Calculated properties

Task: estimate the DD-r2SCAN result for the Ca_Ga–V_Ga center in β-Ga2O3 (C2/m) (Ga sites: CN = 4 to O, d_avg = 1.84 Å, and CN = 6 to O, d_avg = 2.00 Å, M = 2 μB (q = 0), 1 μB (q = -1)) (remark: the same atoms are lower as another defect; the host also self-traps holes; such values missed their lab check).
Answer: vertical emission energy if radiative (hole capture at charge -1) 1.22 eV and vertical photoionization energy (hole release from charge 0) 3.93 eV

Q: What does r2SCAN+rVV10 on rev-vdW-DF2 geometries give for an ordered monolayer of the phosphonic acid C10H6F17O3P (R-PO(OH)2 → RPO3* + H2, R = 1H,1H,2H,2H-perfluorodecyl) on clean Rh(111) single-crystal surface (remark: this kind of calculation missed its lab check)?
A: The packing density with the lowest energy per molecule (out of 2.3, 2.68 and 3.22) is 3.22 molecules/nm².

Q: What does PBEsol give for the band of the rock of CH3 bonded to Si (mixed with the motion of the slab's own bonds; the 3rd highest in wavenumber of 3 such; one mode per cell) at the reacting site before the step O-SiMe3* + AlCl3 → O-AlCl2* + SiMe3Cl (earlier: SiMe3(NMe2) binds at O-H and loses NMe2 as HNMe2) on hydroxylated α-cristobalite SiO2(101) (single silanols, 4.9 OH/nm²) (slab model with a cell area of 1.6 nm²) (remark: not checked against measurements; less sure, as it couples to atoms that were held; rough, from few k-points)?
A: The infrared intensity (per cell, summed over both in-plane directions) is 280 km/mol.

Task: estimate the r2SCAN result for an O atom (bonded to 3 Ga; 2.10 Å from the defect) at an O vacancy holding one H (charge -1; as H on metal; the missing O was bonded to 3 Ga; nearest metals Ga at 1.7 Å, Ga at 1.7 Å, Ga at 1.7 Å, Ga at 3.5 Å and Ga at 3.7 Å) in amorphous In-Ga-Zn-O (In:Ga:Zn = 1:4:1) (remark: not checked against measurements; a learned potential made the glass; metals trap two of the electrons, and in HSE06 such forms are almost never as stable as charge +1; without the cell's charged background, about 0.2 eV higher per unit of positive charge; with the core hole its sign may differ).
Answer: initial-state O 1s binding-energy shift (relative to its element's mean in the defect-free film) -0.09 eV and initial-state O 1s binding-energy shift (relative to the same atom without the defect) 0.15 eV

Q: What does PBEsol ΔSCF on r2SCAN+rVV10 geometries give for a C atom (in C6H6N; bonded to H and 2 C; one of 4 alike) of the adsorbed product of the step aniline → NHPh* + H* (aniline dissociates at a bond to H) on uncovered (111) face of copper (at a coverage of 1.14/nm²) (remark: not checked against measurements; the product may have lower forms)?
A: The core-level C 1s binding-energy shift (relative to C bonded to H and 2 C in gaseous aniline, C-C 1.39 to 1.40 Å, after adding the adsorbate-free surface's work function) is -0.84 eV.

Task: estimate the RPBE//rev-vdW-DF2 result for the reaction SiH3Cl* → SiH2Cl* + H* on Ru/Si-terminated CsCl-type RuSi(110) precovered with 6.2 CO per nm² (0.97 nm² cell).
Answer: reverse activation barrier from the separately adsorbed products 0.93 eV, energy of the transition state relative to the gas-phase reactant 0.79 eV and energy of the transition state less that on the clean surface, both relative to the gas 1.33 eV

Task: estimate the HSE06 result for the Mg_Al–Y_Al center in AlN (charge-state-specific ground-state geometry) (remark: not checked against measurements).
Answer: transition level above valence band (+1/0) 0.09 eV, pressure coefficient of the transition level's height above the valence band (+1/0) -3 meV/GPa and pressure coefficient of the transition level's depth below the conduction band (+1/0) 46 meV/GPa

Task: estimate the PBEsol ΔSCF on HSE06 geometries result for a Ge atom (bonded to 3 Ge at 2.47 to 2.49 Å; 0.0 Å from the defect's centre; 1.3 Å into the Ge from the interface) at a Ge dangling bond (backed by three Ge) (charge -1; 1.3 Å into the Ge from the interface) in a stack of GeO2/Ge(001) stack (remark: atoms' shifts narrowly missed their lab check; one small model of the interface).
Answer: core-level Ge 2p binding-energy shift (relative to the mean line inside the Ge without the defect) -0.90 eV, initial-state part of the Ge 2p shift (relative to the mean line inside the Ge without the defect) -0.99 eV and final-state (screening) part of the Ge 2p shift (relative to the mean line inside the Ge without the defect) 0.09 eV